First-principles data

[optB86b-vdW] SnPd3Se5 [R3, no. 146]: density of electronic states g(E) within roughly 0.2 eV on either side of the Fermi level = 0.389 states/eV per atom
[WC] CGe2Si5 [P3m1, no. 156], under +1.5% shear between [11-20] and [1-100]: density of electronic states g(E) within roughly 0.2 eV on either side of the Fermi level = 0.088 states/eV per atom
[HSE] NiNbGe [P4/nmm, no. 129]: density of electronic states g(E) within roughly 0.2 eV on either side of the Fermi level = 0.620 states/eV per atom
[MS-B86bl] LaZn2Sb [P4/mmm]: density of electronic states g(E) within roughly 0.2 eV on either side of the Fermi level = 0.443 states/eV per atom, average Fermi velocity = 5.965 10⁵ m/s
[HSE] Sn2Hf2O [P-3m1, no. 164]: density of electronic states g(E) within roughly 0.2 eV on either side of the Fermi level = 0.396 states/eV per atom
[LAK] TaMoSiC3 [P3m1]: density of electronic states g(E) within roughly 0.2 eV on either side of the Fermi level = 0.452 states/eV per atom
[r²SCAN] ReRh2 [Cmcm], -2% biaxial strain in the (010) plane: density of electronic states g(E) within roughly 0.2 eV on either side of the Fermi level = 0.579 states/eV per atom, E_strained − E_unstrained = 24.61 meV atom⁻¹, average in-plane stress (tensile positive) = -14.71 GPa
[HSE] LaSbAs [P-6m2]: density of electronic states g(E) within roughly 0.2 eV on either side of the Fermi level = 0.459 states/eV per atom
[AM05] AlGa4AsSb4 [R3m, no. 160]: density of electronic states g(E) within roughly 0.2 eV on either side of the Fermi level = 0.035 states/eV per atom
[PBEsol+SOC] GaFeMn2 [P4/mmm, no. 123]: density of electronic states g(E) within roughly 0.2 eV on either side of the Fermi level = 0.821 states/eV per atom, largest local magnetic moment (spin contribution) = 1.915 μB, maximum magnitude of the site-projected orbital moment = 0.043 μB
[AM05] Al4Se3Po2 [C2/m, no. 12]: density of electronic states g(E) within roughly 0.2 eV on either side of the Fermi level = 0.282 states/eV per atom
[SCAN] Ga2Sc6N [Fm-3m, no. 225]: density of electronic states g(E) within roughly 0.2 eV on either side of the Fermi level = 0.898 states/eV per atom
[GGA-PBEsol] ZrHfEu2P4 [P2/m, no. 10] (remark: not the ground state): density of electronic states g(E) within roughly 0.2 eV on either side of the Fermi level = 1.288 states/eV per atom, DOS spin polarization near E_F = 85.38 %, shear modulus (VRH average) = 64.29 GPa, VRH Young's modulus = 157.6 GPa, largest local magnetic moment (spin contribution) = 6.556 μB, polycrystalline Poisson's ratio ν (Hill average) = 0.226
[HSE] Ni2Sc2Si [Immm, no. 71]: density of electronic states g(E) within roughly 0.2 eV on either side of the Fermi level = 0.499 states/eV per atom
[r2SCAN+SOC] PtTeSe [Pmn2_1, no. 31]: density of electronic states g(E) within roughly 0.2 eV on either side of the Fermi level = 0.530 states/eV per atom
[GGA-PBEsol] Ti2AlSiGe [Imm2]: density of electronic states g(E) within roughly 0.2 eV on either side of the Fermi level = 0.524 states/eV per atom, shear modulus (VRH average) = 78.34 GPa, VRH Young's modulus = 196.7 GPa, polycrystalline Poisson's ratio ν (Hill average) = 0.256, isotropic aggregate V_P = 7.001 km/s, speed of sound (shear waves, polycrystal) = 4.011 km/s
[HISS+SOC] NiAuSn [I4/mmm], -0.75% uniaxial strain along [100]: density of electronic states g(E) within roughly 0.2 eV on either side of the Fermi level = 0.400 states/eV per atom
[r²SCAN] FeRuNbSc [F-43m, no. 216]: density of electronic states g(E) within roughly 0.2 eV on either side of the Fermi level = 0.186 states/eV per atom, average Fermi velocity = 4.240 10⁵ m/s
[HSE] ScTi2B6 [P6/mmm]: density of electronic states g(E) within roughly 0.2 eV on either side of the Fermi level = 0.150 states/eV per atom
[GGA-PBEsol] GeSi2C2Sn [P3m1, no. 156], under +5.4% shear between [1-100] and [11-20]: density of electronic states g(E) within roughly 0.2 eV on either side of the Fermi level = 0.160 states/eV per atom, direction-averaged Drude plasma frequency = 3.383 eV, directionally averaged resistivity–mean free path product = 29.04 10⁻¹⁶ Ω m², E_strained − E_unstrained = 8.004 meV atom⁻¹, stress in shear = 3.451 GPa
[r²SCAN] AlCr6Ge [Pm-3, no. 200]: density of electronic states g(E) within roughly 0.2 eV on either side of the Fermi level = 0.715 states/eV per atom
[DFT-LDA] Zn2Ni3Mo [P4/mmm, no. 123]: density of electronic states g(E) within roughly 0.2 eV on either side of the Fermi level = 0.554 states/eV per atom
[DFT-LDA] La2Ge2Se [R-3m, no. 166]: density of electronic states g(E) within roughly 0.2 eV on either side of the Fermi level = 0.357 states/eV per atom
[TPSS] VIr3 [P63/mmc]: density of electronic states g(E) within roughly 0.2 eV on either side of the Fermi level = 0.391 states/eV per atom